Computed values

cristobalite-type AlPO4 (space group I-4), -3% biaxial strain in the (001) plane | HSE06 | lattice constant a 4.935 Å | lattice constant c 7.505 Å | density 2.216 g/cm³ | mean distance to the nearest neighbour 1.555 Å | shortest distance from P to its first shell of neighbours 1.519 Å | longest distance from P to its first shell of neighbours 1.519 Å; vs expt.: unstrained AlPO4 (berlinite, P3121): density = 2.62 g/cm³ (calculated from X-ray cell)
niobium boride (Nb$_3$B$_4$) (space group Immm, No. 71), +3% shear, axes [010] and [001] | optPBE-vdW | calculated band gap 0.00 eV; vs expt.: unstrained Nb3B4 (Immm): band gap = 0 eV (metallic, no gap)
B3PAsSb (space group P3m1), at 4 GPa | sX-LDA | calculated band gap 0.69 eV
BiTeF (space group R-3m, No. 166) | HSE06 | lowest optical phonon at the zone centre (negative if imaginary) -141.3 cm⁻¹
YRh2GaBC (space group Fmm2) | HSE06 | calculated band gap 0.00 eV
strontium magnesium sulfide (Sr$_2$MgS$_3$) (space group P-3m1, No. 164) | r²SCAN | volume 24.0 Å³/atom
intermetallic Sc$_2$Au$_2$CuAg (space group I4/mmm, No. 139) | PBEsol | density of states within about 0.4 eV of the Fermi level 0.366 states/eV per atom
LuSH (space group P-6m2, No. 187) | r²SCAN | density 8.232 g/cm³ | mean distance to the nearest neighbour 2.329 Å | lattice constant a 3.638 Å | lattice constant c 3.661 Å | mean distance from the Lu site to its 3 nearest neighbours 2.100 Å